First-principles data

Task: estimate the r2SCAN+U result for BaFe2O4 (space group Cmc21).
Answer: mean linear thermal expansion (1000 K) 10.9 ppm/K

Task: estimate the r2SCAN+rVV10 result for monoclinic AgMgGaSe3 (space group Cm, monoclinic).
Answer: rms displacement at 298 K (Ag, a) 0.179 Å, rms displacement at 298 K (Ag, b) 0.212 Å, rms displacement at 298 K (Ag, c) 0.172 Å, rms displacement at 298 K (Mg, a) 0.136 Å, rms displacement at 298 K (Mg, b) 0.137 Å and rms displacement at 298 K (Mg, c) 0.135 Å